Calculated properties

[a dielectric-dependent hybrid + spin-orbit coupling] interface of β-Ga1.25Al0.75O3 with β-Al1.5In0.25Ga0.25O3, coherently strained to (−201)-oriented β-Ga1.25Al0.75O3 (remark: this method failed a lab check: barrier for holes): hole barrier from the first layer into the second = 0.00934 eV
[r2SCAN+rVV10] CdO(100) on top of WSe2(0001): work of separation = 0.531 J/m², shortest distance across = 3.02 Å, interface dipole = 0.0631 eV
[HSE06 + spin-orbit coupling] interface of Ge0.625Si0.375 with Ge0.875Si0.125, coherently strained to (110)-oriented Ge: electron barrier from the first layer into the second = 0.0189 eV, hole barrier from the first layer into the second = -0.155 eV, computed first layer's gap = 0.903 eV, computed second layer's gap = 0.767 eV
[r2SCAN+rVV10] P63/mmc TaS2(0001) on Pn-3m Cu2O(111): shortest distance across = 2.22 Å, interface dipole = 1.34 eV
[DFT-r2SCAN] GaN channel with an a-Hf0.7Ta0.3O1.31N0.56 dielectric (remark: a learned potential made the glass): insulator density = 9.31 g/cm³, insulator's optical permittivity = 5.29
[r2SCAN+rVV10] HfTe2(0001) on top of ZnTiO3(0001): shortest distance across = 2.89 Å, interface dipole = -0.569 eV
[r2SCAN+rVV10 with HSE06 band edges] Xe(110)/Ca2SiO4(100) interface: valence offset (film less substrate) = -2.49 eV, conduction offset (film less substrate) = -1.45 eV
[r2SCAN with HSE06 band edges] NiSi2 deposited on CdS(0001) (remark: this method failed a lab check: a barrier's change between two contacts on one III–V crystal; this method failed a lab check: a barrier's change between two nitrides or other such compounds on Si or Ge): electron barrier = 0.291 eV, hole barrier = 1.87 eV
[a dielectric-dependent hybrid + spin-orbit coupling] interface of SrTiO3 with KTaO3, coherently strained to (001)-oriented SrTiO3 (remark: this method failed a lab check: barrier for electrons): electron barrier from the first layer into the second = -0.121 eV
[r2SCAN+rVV10] P4/mmm TaRu(110) on Pnma AlO2H(100): shortest distance across = 2.02 Å, interface dipole = 1.96 eV
[r2SCAN+rVV10] Ca2Sn(001) on top of Ag2BaGeS4(110), fit 2: work of separation = 1.99 J/m², shortest distance across = 2.56 Å, interface dipole = -0.931 eV
[r2SCAN+rVV10 with HSE06 band edges] 1L-PdS2 on a Cd(0001) electrode (remark: this method failed a lab check: a barrier's change between two contacts, against spectra): electron barrier = 0.436 eV, hole barrier = 1.80 eV